First-principles data

- monoclinic HfVSnS₆ [Cm]: PET-OMat-S+D3(BJ) (machine-learned potential) K0 41 GPa
- cubic Ni₄CuSe₈ (001) surface [F-43m], 4.9 Å film: r2SCAN+rVV10 γ_surf 0.48 J/m2
- orthorhombic Cu₂O [Cmcm]: HSE12s calculated bandgap energy 2.26 eV [experimental value: Cu2O (phase not stated): band gap = 2.17 eV (cubic)]
- rhombohedral Ga₄AlPSb₄ [R3m]: DFT-LDA average DOS within approximately ±0.4 eV of the Fermi level 0.057 states/eV per atom
- tetragonal SrAl₃Si [I4mm], neutral vacancy on the aluminum sublattice (VAl) (4-fold site), 45-atom cell: GGA-PBEsol average DOS within approximately ±0.4 eV of the Fermi level 0.370 states/eV per atom
- AlSiO3 [P-31m], (10-10) surface, 8.2 Å film: vdW-DF3-opt2 ionization potential (IP) 6.12 eV
- trigonal Ti₃TaAl₂C₂ [P3m1]: optB88-vdW calculated bandgap energy 0.00 eV
- rhombohedral V₉W₄ [R-3m]: DFT-LDA average DOS within approximately ±0.4 eV of the Fermi level 0.907 states/eV per atom
- Pt10GeSi4 [C2/m], (110) surface, 10.7 Å film: GGA-PBEsol work function Φ 5.09 eV
- δ-Pd₂Al₃: r2SCAN meta-GGA V/N 15.9 Å^3/atom
- cubic Ir₂Si (311) surface [Fm-3m], 11.8 Å film: GGA-PBEsol average DOS within approximately ±0.2 eV of the Fermi level 0.868 states/eV per atom
- Si₂Se, sulfur substituting for selenium (SSe) in a sheet, 1 in 16: HSE06 hybrid DFT electron affinity 4.51 eV